At the phonons alone in r2SCAN, at 300 K level, tetragonal CaPd2Si2 (I4/mmm) shows an electron MFP at 300 K from r²SCAN of 6.8 nm. According to phonons alone in r2SCAN, at 300 K, tetragonal LiPdCu4 (P4/mmm) has an electron MFP at 300 K from r²SCAN of 27.0 nm. According to phonons alone in r2SCAN, at 300 K, trigonal LaAuGeH (P-3m1) has an electron MFP at 300 K from r²SCAN of 4.4 nm. According to phonons alone in r2SCAN, at 300 K, hexagonal ThGaAl (P-6m2) has an electron MFP at 300 K from r²SCAN of 20.9 nm. According to phonons alone in r2SCAN, at 300 K, tetragonal ScCoAl4Si (P4/mmm) has an electron MFP at 300 K from r²SCAN of 14.4 nm. At the phonons alone in r2SCAN, at 300 K level, cubic Sc3AlO (Pm-3m) shows an electron MFP at 300 K from r²SCAN of 4.6 nm. At the phonons alone in r2SCAN, at 300 K level, cubic Y3MgN (Pm-3m) shows an electron MFP at 300 K from r²SCAN of 3.6 nm. At the phonons alone in r2SCAN, at 300 K level, cubic YHg (Pm-3m) shows an electron MFP at 300 K from r²SCAN of 4.7 nm. According to phonons alone in r2SCAN, at 300 K, hexagonal Cu3AlSn (P-6m2) has an electron MFP at 300 K from r²SCAN of 22.0 nm. According to phonons alone in r2SCAN, at 300 K, ZrNbGa6 (P4/mmm) has an electron MFP at 300 K from r²SCAN of 18.0 nm. At the phonons alone in r2SCAN, at 300 K level, orthorhombic ZrAs2 (Pnma) shows an electron MFP at 300 K from r²SCAN of 15.6 nm. At the phonons alone in r2SCAN, at 300 K level, rhombohedral CuTe (R-3m) shows an electron MFP at 300 K from r²SCAN of 5.9 nm. According to phonons alone in r2SCAN, at 300 K, tetragonal KBe2Sb2 (I4/mmm) has an electron MFP at 300 K from r²SCAN of 7.9 nm. According to phonons alone in r2SCAN, at 300 K, cubic LiNiGa2 (Fm-3m) has an electron MFP at 300 K from r²SCAN of 14.3 nm. At the phonons alone in r2SCAN, at 300 K level, rhombohedral LiRh4AlGe2 (R-3m) shows an electron MFP at 300 K from r²SCAN of 23.7 nm. According to phonons alone in r2SCAN, at 300 K, trigonal Zr2PTe2 (P-3m1) has an electron MFP at 300 K from r²SCAN of 4.9 nm. According to phonons alone in r2SCAN, at 300 K, cubic PaIr3 (Pm-3m) has an electron MFP at 300 K from r²SCAN of 22.1 nm. According to phonons alone in r2SCAN, at 300 K, orthorhombic CaCu4Al (Cmmm) has an electron MFP at 300 K from r²SCAN of 11.7 nm. At the phonons alone in r2SCAN, at 300 K level, tetragonal Mo2AlSi3 (P4mm) shows an electron MFP at 300 K from r²SCAN of 6.0 nm. According to phonons alone in r2SCAN, at 300 K, NaAgAl (Cmcm) has an electron MFP at 300 K from r²SCAN of 15.1 nm. At the phonons alone in r2SCAN, at 300 K level, hexagonal CaNiAsH2 (P63/mmc) shows an electron MFP at 300 K from r²SCAN of 13.0 nm. According to phonons alone in r2SCAN, at 300 K, Mg3Rh3Pb (R-3m) has an electron MFP at 300 K from r²SCAN of 36.6 nm. According to phonons alone in r2SCAN, at 300 K, cubic La3InI3 (Pm-3m) has an electron MFP at 300 K from r²SCAN of 14.7 nm. At the phonons alone in r2SCAN, at 300 K level, tetragonal HfBi (P4/nmm) shows an electron MFP at 300 K from r²SCAN of 6.1 nm.